DFT results

Within HSEsol, Lu₂Mg₂Ga₂HfGeO₁₂ (Ibca) is found to have an E_f of -2.84 eV per atom. Ir₂HfIn (Fm3̄m) was studied in PBEsol, where its E_f equals -0.55 eV per atom. KPdSn₃ (I4mm) was studied in r2SCAN, where its E_f equals -0.34 eV per atom. Within r²SCAN+D4, mercury(II) molybdate (C2/c) is found to have an E_f of -1.61 eV per atom.